Computed values

HSE06 hybrid DFT gives Al on B's site next to C on B's site in h-BN (space group P63/mmc) (at the measured lattice, charge 0, spin 1/2, about C1 symmetry, nucleus: B with 3 N at 1.45 Å, 2.48 Å from the atom with the most spin) a ¹¹B quadrupolar coupling constant CQ of 3.47 MHz, an asymmetry parameter of the electric-field-gradient (EFG) tensor of 0.04, a spin density integrated over the atom's Voronoi cell of 0.029 electrons, an integrated s spin density inside the atomic PAW sphere of 0.001 electrons and a spin-up minus spin-down p occupation in the atom's PAW sphere of 0.015 electrons.